Simulation summary

formula; symmetry; case; theory; remark; result; experiment
InSb; -; (110) film, about 8 Å thick, with As for the outermost Sb; PBEsol; -; "mean nearest-neighbor separation 2.764 Å; thickness excluding van der Waals radii 7.218 Å; distance from a substituent to the closest unsubstituted atom of the slab 2.641 Å"; -
chalcopyrite AgInS2; -; Rh substitutional on Ag, doped with 25% rhodium; r2SCAN0; -; "computed largest energy gap near the Fermi level 1.764 eV; computed E_gap (HOMO-LUMO) 1.764 eV; net μ_spin per cell 2 Bohr magnetons; largest on-site spin moment 1.530 Bohr magnetons"; undoped AgInS2 (chalcopyrite, I-42d): band gap 1.9 eV (298 K, low-temperature form)
CaZr2Pd9; P4/mmm; Mo substituting for Zr, 1 in 4; HSE06; -; DOS within ~0.4 eV of E_F 0.209 states/eV per atom; -
ZrNbO4F; C2/m; -; PBEsol; doubtful; average electron effective mass 1.13 m₀; -
Nb2Cr3Si; P63/mmc; As substitutional on Si, 1/6 substitution; PBEsol; -; DOS within ~0.4 eV of E_F 0.619 states/eV per atom; -
Pt5Cu2Ga; Pbam; (100) surface, 13.4 Å film; HISS; -; DOS within ~0.2 eV of E_F 0.387 states/eV per atom; -
Zr6CoSe2; P31m; neutral H interstitial, supercell size: 27 atoms; r2SCAN; -; DOS within ~0.4 eV of E_F 0.629 states/eV per atom; -
PtSTe; P21/m; (001)-oriented surface, d_slab = 13.4 Å; HSE12+SOC; -; vacuum work function 4.8 eV; -